| Crystal | Space group | Case | Functional | Remark | net spin moment [Bohr magnetons per atom] |
|---|---|---|---|---|---|
| tetragonal Co4Ni4N (cobalt nickel nitride) | I4/mmm, No. 139 | [001] axis strained uniaxially by +2.4% | DFT (PBEsol) | - | 0.8 |
| cubic TaNiCo4 intermetallic | F-43m, No. 216 | - | PBEsol+SOC | - | 0.6 |
| MgRuCo2C | P4/mmm | +1.5% biaxial strain in the (001) plane | DFT (r2SCAN) | doubtful: the run may have ended in a false, metastable or unconverged electronic or spin state | 0.6 |
| trigonal VRe2S4Se2 | P3m1, No. 156 | - | rMGGAC | doubtful: the cells may be in different spin or electronic states, so their differences needn't come from the stated change | 0.0 |